compound; system; functional; remark; thermodynamic energy threshold E_thr at 0 K [eV]
ion-pair production in the gas phase (e + ClCN → N⁺ + CCl⁻ + e); parent molecule: cyanogen chloride; r2SCAN-D4//ωB97X-D3(BJ); not checked against measurements; 21.16